Compound, Symmetry, Theory, Remark, Result
trigonal Al1 As2 Ga1, "P3m1, #156", PBE+D3, without LO-TO splitting, highest-frequency Γ mode without LO–TO splitting 353 cm^-1
tetragonal Co1 Fe3 Mn1 Pt3, "P-4m2, #115", DFT-r2SCAN, -, N(E) within ~0.2 eV of E_F 0.582 states/eV per atom; near-E_F spin polarization -50.19 %; largest atomic spin magnetic moment 3.902 μ_B
orthorhombic Ag1 Cr1 F6 K1, "Imma, #74", DFT-r2SCAN, -, largest atomic spin magnetic moment 2.710 μ_B
MgHg4S5, I-4m2, DFT-PBEsol, -, formation energy from the elements -0.44 eV/atom